The point defect Vac_Al^× in AuAlS2 (P2/c) (32-atom cell, from the pure elements) was studied in HSE06 hybrid DFT (remark: doubtful: it includes the strain energy of another functional's geometry), where its formation enthalpy equals 6.4 eV.
Within HSE06 hybrid DFT, the point defect O_i^× in MgZr2N (R3m) (28-atom cell, from the pure elements) (remark: doubtful: it includes the strain energy of another functional's geometry) is found to have a formation enthalpy of -4.5 eV.
The point defect Vac_N^× (site 6 of 8) in In4GaAl3N8 (Cm) (32-atom cell, from the pure elements) was studied in rev-vdW-DF2 (remark: doubtful: it includes the strain energy of another functional's geometry), where its formation enthalpy equals 1.7 eV.
Within MACE-MPA-0 (machine-learned potential), a neutral Th vacancy (6-fold site) in Th3N4 (R-3m) (28-atom cell, N-rich) is found to have a formation enthalpy of 4.4 eV.
Within r²SCAN+rVV10, the point defect Vac_Pt^× in lithium hexafluoroplatinate(IV) (P4_2/mnm) (36-atom cell, from the pure elements) (remark: doubtful: it includes the strain energy of another functional's geometry) is found to have a formation enthalpy of 11.2 eV.
The point defect Ir_W^× in WIr3 (Pm-3m) (32-atom cell, W-rich) was studied in DFT (PBEsol), where its formation enthalpy equals 1.5 eV.
A neutral Cr-on-W antisite in WCr2PtN (P4/mmm) (40-atom cell, from the pure elements) was studied in r2SCAN meta-GGA, where its formation enthalpy equals -1.1 eV.
Within PET-OMAD-S (machine-learned potential), the point defect Al_i^× in Y2Ni3AlSi4 (P-4m2) (30-atom cell, from the pure elements) is found to have a formation enthalpy of 2.9 eV.
The point defect C_i^× in Hf4ZrCN4 (I4mm) (50-atom cell, from the pure elements) was studied in r²SCAN+SOC (remark: doubtful: it includes the strain energy of another functional's geometry), where its formation enthalpy equals 4.1 eV.
The point defect Vac_Au^× (8-fold site) in LaAu5Ga2Sn (P4/mmm) (36-atom cell, from the pure elements) was studied in MACE-MPA-0 (machine-learned potential), where its formation enthalpy equals 0.6 eV.
Within DFT (PBEsol), the point defect Vac_Au^× in AuAgIn4 (P4/mmm) (24-atom cell, from the pure elements) is found to have a formation enthalpy of 1.2 eV.
Within MACE-MPA-0 (machine-learned potential), the point defect Cu_Al^× in La2Cu3Al (P6_3/mmc) (36-atom cell, from the pure elements) is found to have a formation enthalpy of 0.9 eV.
The point defect Pb_Tl^× in Tl2PbHfS4 (C2/c) (32-atom cell, from the pure elements) was studied in r2SCAN meta-GGA, where its formation enthalpy equals 1.1 eV.
The point defect O_i^× in Hf2Rh6C (Fm-3m) (36-atom cell, from the pure elements) was studied in mBEEF (remark: doubtful: it includes the strain energy of another functional's geometry), where its formation enthalpy equals 0.2 eV.
Within DFT (PBEsol), the point defect Sb_Se^× in Sc6Sb3AsSe2 (C2/m) (36-atom cell, from the pure elements) is found to have a formation enthalpy of 1.5 eV.
A neutral Zr vacancy in FeZrF6 (Fm-3m) (32-atom cell, from the pure elements) was studied in r²SCAN+rVV10 (remark: doubtful: the run may have ended in a false, metastable or unconverged electronic or spin state), where its formation enthalpy equals 10.4 eV.
The point defect Vac_Pd^× in Mg5Pd4In4 (P-1) (26-atom cell, from the pure elements) was studied in r2SCAN meta-GGA, where its formation enthalpy equals 1.4 eV.
The point defect Vac_N^× (next to 3 Ge) in Zr2Ge3SiN8 (Imm2) (28-atom cell, from the pure elements) was studied in r2SCAN meta-GGA, where its formation enthalpy equals 1.5 eV.
Within r²SCAN+rVV10, the point defect Vac_Cu^× (10-fold site) in MgCuAs (P3m1) (54-atom cell, from the pure elements) is found to have a formation enthalpy of -0.5 eV.
Within DFT (PBEsol), the point defect Li_Sc^× in LiScNiSi (F-43m) (32-atom cell, from the pure elements) (remark: doubtful) is found to have a formation enthalpy of 1.6 eV.
The point defect Vac_Ca^× in CaP2N4 (Cc) (28-atom cell, from the pure elements) was studied in r²SCAN+D3(BJ) (remark: doubtful: it includes the strain energy of another functional's geometry), where its formation enthalpy equals 8.2 eV.
Within DFT (PBEsol), the point defect Vac_In^× (site 1 of 2) in Pd15AuIn4 (P4/mmm) (40-atom cell, from the pure elements) is found to have a formation enthalpy of 3.6 eV.
Within HSE06 hybrid DFT, a neutral B interstitial in HfPdZn4 (P6/mmm) (36-atom cell, from the pure elements) (remark: doubtful: it includes the strain energy of another functional's geometry) is found to have a formation enthalpy of 1.2 eV.
Within PET-OMat-S (machine-learned potential), a neutral Fe vacancy in FePd2Ni5 (Pbam) (32-atom cell, from the pure elements) is found to have a formation enthalpy of 1.6 eV.
The point defect Vac_Te^× (site 3 of 3) in Pd3AuTe8 (C2/m) (36-atom cell, from the pure elements) was studied in SevenNet-l3i5 (machine-learned potential), where its formation enthalpy equals 0.8 eV.
Within rev-vdW-DF2, the point defect Vac_In^× (site 2 of 2) in Sc4In2AlN7 (Cm) (42-atom cell, from the pure elements) (remark: doubtful: it includes the strain energy of another functional's geometry) is found to have a formation enthalpy of 4.5 eV.
Within DFT (PBEsol), the point defect Va_Ti^× (14-fold site) in Ti6V7 (R-3m) (52-atom cell, V-rich) is found to have a formation enthalpy of 2.2 eV.
A neutral Cu interstitial in Cs2NaVO4 (P21/m) (32-atom cell, from the pure elements) was studied in HSE06 hybrid DFT (remark: doubtful: it includes the strain energy of another functional's geometry), where its formation enthalpy equals 3.3 eV.
Within HSE06 hybrid DFT, the point defect Vac_Cu^× (next to 12 Cu) in Cu7In (Fm-3m) (32-atom cell, In-rich) (remark: doubtful: it includes the strain energy of another functional's geometry) is found to have a formation enthalpy of 1.0 eV.
A neutral Pd-on-Cu antisite (site 2 of 2) in Y5PdCu4 (P4/mmm) (40-atom cell, from the pure elements) was studied in N12 (remark: doubtful: it includes the strain energy of another functional's geometry), where its formation enthalpy equals -1.3 eV.
Within DFT-LDA, the point defect Zr_Rh^× in Zr2MoRh (Fm-3m) (32-atom cell, from the pure elements) (remark: doubtful: it includes the strain energy of another functional's geometry) is found to have a formation enthalpy of 1.4 eV.
A neutral Y interstitial in Y4AuAl3 (P4/mmm) (32-atom cell, from the pure elements) was studied in mBEEF (remark: doubtful: it includes the strain energy of another functional's geometry), where its formation enthalpy equals 2.5 eV.